Computed values

MnRh6Cd5 intermetallic (space group Cmmm); PET-OMat-S (machine-learned potential); volume 16.4 Å³/atom
Cd6TeSe5 (space group P1); LDA; density of states within about 0.4 eV of the Fermi level 0.076 states/eV per atom
IrNi7 intermetallic (space group Fm-3m), ruthenium at the iridium position, 1 out of 4; PBEsol (remark: doubtful); net spin moment of the cell 17.74 μB
Ca3Cu8Ga3 (space group P-1), Hf substituting for Ca (15-fold site), 1 in 6; rMS-RPBEl; density of states within about 0.4 eV of the Fermi level 0.424 states/eV per atom
Ta2GaC MAX phase (space group P63/mmc), Ni substituting for Ga, 1 in 8; r2SCAN (remark: doubtful); substitution energy 0.91 eV
Ge3Se2Te (space group P3m1), bromine at the selenium position (site 1 of 2), 1 out of 8; r2SCAN+rVV10; calculated widest gap near the Fermi level 0.512 eV; calculated gap between filled and empty levels 0.000 eV
NbO (niobium oxide) (space group Pm-3m), magnesium at the niobium position, 1 out of 12; HSE06; density of states within about 0.4 eV of the Fermi level 0.228 states/eV per atom
TiSi4C5 (space group Imm2), germanium at the carbon position (next to 4 Si), 1 out of 25; r2SCAN+SOC (remark: doubtful: it includes the strain energy of another functional's geometry); substitution energy 3.40 eV